Simulation summary

At the r2SCAN+rVV10 level, a surface Si atom (bonded to 4 Ni and Si, and to S of the adsorbate; 0.1 Å above the adsorbate-free surface's top heavy atom; one of 2 alike) beside intact adsorbed SF4 on clean NiSi(010) slab (Miller indices referred to the Pnma cell with b shortest) (coverage 0.89 per nm²) (remark: the thin slab distorts; the surface is metastable, as it has a lower form; at best metastable, as a reacted form is lower) shows a shortest bond length Si-Ni of 2.28 Å, a longest bond length Si-Ni of 2.39 Å, a bond length Si-Si of 2.48 Å and a bond length Si-S (to the adsorbate) of 2.48 Å.